Computed values

Crystal; Symmetry; Case; Method; Remark; Result
Ni2Si; Pnma; Ir on Si's site; PBEsol on r²SCAN geometries; not checked against measurements; solution energy (against bulk Ir and bulk Si) 2.88 eV
an α-In2Se3-type monolayer of In2SeTe2 (Te-In-Se-In-Te from the bottom); -; uniform polarization reversal at fixed lattice, starting with the fourfold metal below and sixfold above, s is the path length over all atoms; r²SCAN+rVV10; not checked against measurements; "electrostatic potential step at s = 2.03 Å (vacuum above minus below) -0.29 V; electrostatic potential step at s = 2.34 Å (vacuum above minus below) 0.00 V"
reaction AlH(MeCp)* → AlH* + (MeCp)* on Al-terminated D023-ZrAl3(110); -; -; harmonic transition-state theory on RPBE//rev-vdW-DF2; -; "log10 of the forward rate constant in s⁻¹ (200 °C) 7.7; log10 of the forward rate constant in s⁻¹ (300 °C) 8.6; log10 of the forward rate constant in s⁻¹ (400 °C) 9.3; log10 of the backward rate constant in s⁻¹ (300 °C, per site at unit coverages) 9.3"
elementary step Si3H8* → SiH3SiH2SiH2* + H* on the F-precovered (5.1 per nm²) Si-terminated IrSi(011) surface, axes b < a < c; -; 1.57 nm² cell; r²SCAN+rVV10//rev-vdW-DF2; "the same calculation in rev-vdW-DF2 missed its lab check on clean surfaces' barriers; any barrier to entering the layer is left out"; energy of the transition state relative to the gas-phase reactant -0.87 eV
monoclinic (P21/c) Hf0.5Zr0.5O2 with Gd on 12.5% of the cation sites and F on 6.25% of the anion sites; -; stress-free, one quasi-random Hf14Zr14Gd4O60F4 cell; r²SCAN+rVV10; not checked against measurements; "shortest edge of the pseudocubic cell 5.181 Å; middle edge of the pseudocubic cell 5.238 Å; longest edge of the pseudocubic cell 5.331 Å"
FeAl; Pm-3m; in tension along [110], other stresses relaxed; r²SCAN; "a lower, probably false magnetic state was set aside; run without spin, though a magnetic state lies lower at the highest stress; past the first instability in r2SCAN"; "volume change (at 22.5% tensile strain) 15.9 %; volume change (at 25% tensile strain) 18.0 %; volume change (at 27.5% tensile strain) 19.9 %; volume change (at 30% tensile strain) 22.1 %; volume change (at 32.5% tensile strain) 23.9 %"
reaction Rh(MeCp)(chd)* → Rh(chd)* + (MeCp)* on Rh(211) precovered with 7.9 O per nm²; -; 1.78 nm² cell, chd: 1,3-cyclohexadiene; optB88-vdW//rev-vdW-DF2; "the same calculation in rev-vdW-DF2 missed its lab check on clean surfaces' barriers; the layer rearranges into a higher form than its reference, and a lower one may exist; an adsorbate's ring lies on the surface, and has nearly left its metal"; activation barrier from the adsorbed reactant 0.16 eV
bulk MnCl2; R-3m; etch reaction MnCl2(s) + en(g) → MnCl2(en)(g) (en = ethylenediamine); RPBE//r²SCAN+rVV10; only r2SCAN+rVV10 has a lab check's verdict; overall reaction energy per atom removed -0.45 eV
the reaction CH3N* → CH3* + N* on Ni/Si-terminated NiSi(010) (axes b < a < c); -; -; harmonic transition-state theory on r²SCAN+rVV10//rev-vdW-DF2; the same calculation in rev-vdW-DF2 missed its lab check on barriers; "log10 of the forward rate constant in s⁻¹ (200 °C) -5.3; log10 of the forward rate constant in s⁻¹ (300 °C) -2.1; log10 of the forward rate constant in s⁻¹ (400 °C) 0.2; log10 of the backward rate constant in s⁻¹ (300 °C, per site at unit coverages) -7.8"
aqueous-phase scission of the silicon–oxygen bond in Si(OH)2F-OSiH3 (a molecular model for SiO2) by H3PO4; -; 1 further explicit water, etchant at 1 mol/L, associative path; ωB97M-V/C-PCM//B3LYP-D4; this method missed its lab check; "Gibbs energy barrier at 25 °C (largest rise from the reactants or any minimum reached first) 60.8 kJ/mol; log10 of the Eyring rate per bond in s⁻¹ (25 °C, 1 mol/L of etchant) 2.1"
fourth transition state in the aqueous cleavage of the Mo-O bond of MoO2(OH)-OMoO2OH (a cluster model of MoO3) by H2O2 (keeping its O-O bond); -; "3 further explicit waters, etchant at 1 mol/L, a path on which the metal first binds the new group; at this point: Mo-O breaks"; B3LYP-D4/C-PCM; -; "Mo-O distance (bond to the leaving group) 3.388 Å; magnitude of the imaginary frequency 66 cm-1"
a-In–Ga–Zn–O with cation ratio In:Ga:Zn = 1:1:4; -; "In atom (with a share of the trapped electrons; neighbours O at 2.13, 2.13 and 2.18 Å; nearest metal Ga at 2.65 Å; 3.42 Å from the defect) at interstitial H (charge -1; as a hydroxyl; nearest metals Zn at 2.5 Å, Zn at 2.7 Å, Zn at 2.8 Å, Zn at 2.8 Å and Ga at 3.0 Å)"; HSE06 ΔSCF on r²SCAN geometries; "not checked against measurements; a learned potential made the glass; metals trap two of the electrons, and in HSE06 such forms are almost never as stable as charge +1; without the cell's charged background, about 0.2 eV higher per unit of positive charge"; core-level In 3d binding-energy shift (relative to its element's mean in the defect-free film) 0.13 eV
oxygen vacancy (V_O) in amorphous indium gallium zinc oxide with In:Ga:Zn = 5:1:6; -; Fermi level at the conduction band minimum, against ½O2; HISS; "a learned potential made the glass; not checked against measurements"; standard deviation over samples of the lowest formation energy plus long-range migration barrier (charge +2) 0.31 eV
cubic zinc sulfide; -; substitutional Bi on the S site (Bi_S); DD-RSH-CAM; this method missed its lab check on levels; emission width at 300 K (hole capture at charge -1) 0.37 eV
oxygen at an interstitial site near the junction of orthorhombic-phase Hf0.5Zr0.5O2(100) and amorphous SiO2; -; 5.6 Å into the orthorhombic Hf0.5Zr0.5O2 from interface 2, bonded to 2 Hf + 1 O at charge 0, bonded to 2 Hf + 1 Zr at charge -2; HSE; "one site in one model; this method missed its lab check"; effective correlation energy U (charge -1) -1.12 eV
a shorted capacitor of polar (Pca21) HfO2 (001) between Co-ended CoSi2(001) electrodes; -; 8 cation planes thick, fluorite-type CoSi2 strained to fit the film, abrupt single-domain model, polarization counted from cubic fluorite, polarized from bottom to top, with one O moved from the film's outermost layer into the electrode at the top interface, one per 52 Å², neutral cell; LDA on r²SCAN+rVV10 geometries; "the same calculation in r2SCAN+rVV10 missed its lab check; the electrode is strained by up to 5.6%"; energy to move that O into the electrode 3.24 eV
the gas-phase abstraction AlH(CH3)2 + Br → Al(CH3)2 + HBr; -; -; PBE0-D3(BJ)//ωB97X-D3(BJ); -; reaction enthalpy at 298 K -21.3 kJ/mol
clean Cu(100); -; "surface Cu atom (bonded to 8 Cu, and to O of the adsorbate; 0.1 Å above the adsorbate-free surface's top heavy atom) beside intact adsorbed acetic acid, coverage 0.99 per nm²"; r²SCAN on r²SCAN+rVV10 geometries; -; "Bader charge of Cu (ground state) 0.19 e; Bader charge of Cu (with the core hole, counting its charge) 0.67 e"
bixbyite yttrium oxide; -; F–Si defect pair (F_O–Si_Y), charge +2, on the Y site with 6 O at 2.25 to 2.33 Å, atom: O with 1 Si at 1.69 Å and 3 Y at 2.42 to 2.54 Å, 1.7 Å from the defect; r²SCAN; -; "Bader charge of O (ground state) -1.58 e; change in the Bader charge of O (from the perfect crystal) -0.11 e"
MgZnSe2; P-4m2; vanadium (V, which isn't a vacancy) on Mg's site, an ordered alloy; r²SCAN+rVV10; -; "unpaired electrons (charge +2) 1; unpaired electrons (charge +1) 2; unpaired electrons (charge 0) 3; local moment on the V atom (charge +2, in its PAW sphere) 1.21 μB; local moment on the V atom (charge +1, in its PAW sphere) 1.94 μB; local moment on the V atom (charge 0, in its PAW sphere) 2.54 μB"
amorphous In-Ga-Zn oxide (In:Ga:Zn = 1:3:6); -; 21 Ga atoms, defect-free, quenched sample 8; LAK on r²SCAN geometries; "such values missed their lab check; a learned potential made the glass"; "mean size of the quadrupole coupling C_Q of ⁷¹Ga (over all) 14.1 MHz; mean size of the quadrupole coupling C_Q of ⁷¹Ga (over the 20 bonded to 4 O) 13.9 MHz"
Al(CH3CH(CH2)CH3)2Cp adsorbed on Al/Cu-terminated θ-CuAl2(101); -; -; detailed balance with unit sticking on optB88-vdW//rev-vdW-DF2; the same calculation in rev-vdW-DF2 missed its lab check on binding energies; "log10 of the desorption rate constant in s⁻¹ (200 °C) 2.7; log10 of the desorption rate constant in s⁻¹ (300 °C) 5.5; log10 of the desorption rate constant in s⁻¹ (400 °C) 7.4"
hydroxylated anatase TiO2(001) with 4.7×10¹⁴ cm⁻² terminal OH groups; -; "reaction O-H* + O-Ti(OH)3* → (O)2Ti(OH)2* + H2O (condensation; following O-H* + TiCl4 → O-TiCl3* + HCl and then O-TiCl3* + H2O → O-TiCl2(OH)* + HCl and then O-TiCl2(OH)* + H2O → O-TiCl(OH)2* + HCl and then O-TiCl(OH)2* + H2O → O-Ti(OH)3* + HCl; the grafted Ti is bonded to two O of the surface), 1.28 nm² cell"; transition-state theory on r²SCAN+rVV10; "not checked against measurements; the products lie above the transition state"; "log10 of the rate constant of crossing the barrier in s⁻¹ (100 °C) 7.7; log10 of the rate constant of crossing the barrier in s⁻¹ (200 °C) 8.6; log10 of the rate constant of crossing the barrier in s⁻¹ (300 °C) 9.3; log10 of the rate constant of crossing the barrier in s⁻¹ (400 °C) 9.7"
gas-phase reaction GeCl3F + HF → GeCl2F2 + HCl; -; -; CCSD(T)//ωB97X-D3(BJ); "the same calculation in ωB97M-V missed its lab check on activation energies; its basis overbinds saddles with such heavy atoms, so the barrier is probably too low"; activation enthalpy at 298 K (from separated reactants, singlet path) 109.7 kJ/mol
C2H6 on Si(111) terminated by one Cl atom per surface Si atom; -; coverage 0.87 per nm², intact; HSE06-D3//r²SCAN+rVV10; not checked against measurements; adsorption energy (negative if bound) -0.18 eV
amorphous ternary oxide containing gallium and zinc in a mole ratio of 5 to 1; -; "O vacancy holding one H (charge 0; as H on metal; the missing O was bonded to 2 Ga and 1 Zn; nearest metals Ga at 1.6 Å, Ga at 1.9 Å, Zn at 2.3 Å, Ga at 3.0 Å and Ga at 3.3 Å)"; LAK on r²SCAN geometries; "not checked against measurements; a learned potential made the glass; this form is never the stable one in HSE06"; "standard deviation of the whole ESR pattern from In, Ga and H hyperfine splittings 62.7 mT; standard deviation of the whole ESR pattern from In, Ga and H hyperfine splittings (without the nucleus that adds most) 21.3 mT; participation ratio of the spin (as a share of a cell of about 170 atoms) 0.047"
one Br atom on free-standing graphene with a divacancy rebuilt as three pentagons and three heptagons; -; at the transition state for passing through; r²SCAN+rVV10; bonds of the sheet break open; "harmonic wavenumber of the guest with the sheet held still (highest mode) 411 cm-1; harmonic wavenumber of the guest with the sheet held still (2nd highest mode) 333 cm-1; harmonic wavenumber of the guest with the sheet held still (3rd highest mode, negative if imaginary) -119 cm-1"
gaseous Ti(NH2NH)(CH3)Cl2; -; -; ωB97X-D3(BJ); -; dipole moment 5.66 D
Si vacancy with added H near the interface of amorphous SiO2 on amorphous InGaZnO4; -; 1.8 Å into the amorphous SiO2 from interface 1; HISS; "one site in one model; a metastable level in HSE06; includes a wider rearrangement of the stack; a broken-symmetry spin state; the same calculation in HSE06 missed its lab check"; transition level above valence band of amorphous InGaZnO4 (+2/+1) 0.30 eV
a-In–Ga–Zn–O with cation ratio In:Ga:Zn = 2:1:3; -; "10 non-hydroxyl O atoms (those within 4 Å of the defect) at interstitial H (charge -1; as a hydroxyl; nearest metals In at 2.5 Å, In at 2.5 Å, Zn at 2.9 Å, In at 2.9 Å and Zn at 3.0 Å)"; r²SCAN; "not checked against measurements; a learned potential made the glass; metals trap two of the electrons, and in HSE06 such forms are almost never as stable as charge +1; includes a lasting rearrangement of the glass; without the cell's charged background, about 0.2 eV higher per unit of positive charge"; mean initial-state O 1s binding-energy shift (relative to the same atoms without the defect) -0.14 eV
La2Si2O7 (amorphous); -; reaction Si-O + NH3 → Si-NH2 + H-O of one molecule with one Si-O bond, at one 1.61 Å bond picked as typical, with the attacked Si bonded to 4 O, and the leaving O to 1 Si and 2 La at angles of 95° and 139° to the bond; r²SCAN on r²SCAN+rVV10 geometries; "not checked against measurements; a learned potential made the glass; other bonds change too; the search is unsure in glasses with a metal"; energy of the molecule beside the bond before it reacts (relative to the free gas and the empty glass) 0.38 eV
MFM capacitor at V = 0 (film: Pca21 Hf0.5Zr0.5O2 (111), both electrodes: Ru (0001)); -; 6 cation planes thick, ordered alloy, hcp Ru strained to fit the film, abrupt single-domain model, polarization counted from cubic fluorite, with Nb in place of the metal of the electrode's first plane at its top interface, polarized toward the top interface; PBEsol on r²SCAN+rVV10 geometries; "not checked against measurements; the film became distorted at an interface"; shift of the top interface's electron barrier from the unmodified interface's -0.73 eV